{"formula": "Ag2InGaS4", "sg": "#82", "xc": "AMSET without the carriers' screening of phonons (r2SCAN's bands fitted to HSE06's, with spin-orbit coupling)", "n-type carrier mobility at 600 K computed with AMSET [cm²/(V s)]": 103, "n-type PF_max at 600 K calculated with AMSET [μW/(cm K²)]": 4.3, "Seebeck coefficient calculated with AMSET at 600 K and an electron concentration of 10¹⁹ cm⁻³ [μV/K]": -183, "maximum figure of merit zT under electron doping at 600 K using an assumed lattice thermal conductivity": 0.22, "electron mobility μ_e at 600 K along the second-highest-mobility axis (AMSET) [cm²/(V s)]": 97, "Fröhlich scattering rate for electrons in the pristine material at 600 K [per ps]": 77.7}
{"formula": "chalcopyrite LiAlTe2", "xc": "AMSET without the carriers' screening of phonons (r2SCAN's bands fitted to HSE06's, with spin-orbit coupling)", "n-type carrier mobility at 600 K computed with AMSET [cm²/(V s)]": 36, "n-type PF_max at 600 K calculated with AMSET [μW/(cm K²)]": 15.5, "Seebeck coefficient calculated with AMSET at 600 K and an electron concentration of 10¹⁹ cm⁻³ [μV/K]": -361, "maximum figure of merit zT under electron doping at 600 K using an assumed lattice thermal conductivity": 0.55, "electron mobility μ_e at 600 K along the second-highest-mobility axis (AMSET) [cm²/(V s)]": 36, "Fröhlich scattering rate for electrons in the pristine material at 600 K [per ps]": 96.9}
{"formula": "SrGa2S4", "sg": "Cccm", "xc": "AMSET without the carriers' screening of phonons (r2SCAN's bands fitted to HSE06's, with spin-orbit coupling)", "n-type carrier mobility at 600 K computed with AMSET [cm²/(V s)]": 13, "n-type PF_max at 600 K calculated with AMSET [μW/(cm K²)]": 4.6, "Seebeck coefficient calculated with AMSET at 600 K and an electron concentration of 10¹⁹ cm⁻³ [μV/K]": -327, "maximum figure of merit zT under electron doping at 600 K using an assumed lattice thermal conductivity": 0.22, "electron mobility μ_e at 600 K along the second-highest-mobility axis (AMSET) [cm²/(V s)]": 12, "Fröhlich scattering rate for electrons in the pristine material at 600 K [per ps]": 271.9}
{"formula": "YScSe3", "sg": "Pnma", "case": "temperature: 600, bands: hse06, carriers: electrons, doping: 19", "xc": "AMSET without the carriers' screening of phonons (r2SCAN's bands fitted to HSE06's, with spin-orbit coupling)", "n-type carrier mobility at 600 K computed with AMSET [cm²/(V s)]": 4, "electron mobility μ_e at 600 K along the second-highest-mobility axis (AMSET) [cm²/(V s)]": 4, "polar optical phonon (POP) fraction of intrinsic electron scattering at 600 K [%]": 99, "Fröhlich scattering rate for electrons in the pristine material at 600 K [per ps]": 287.7, "AMSET carrier mobility at an n-type doping level of 10¹⁹ cm⁻³ and T = 600 K [cm²/(V s)]": 4, "electrical conductivity at an electron concentration of 10¹⁹ cm⁻³ and 600 K (AMSET) [S/cm]": 7}